According to rev-vdW-DF2, adsorbed cyclo[CH(SiI)CHCHCHCH] on the Si-terminated TaSi2(10-12) surface has an intramolecular Si–C bond length of the adsorbed species of 1.95 Å and a longest C–C bond in the adsorbed species of 1.55 Å.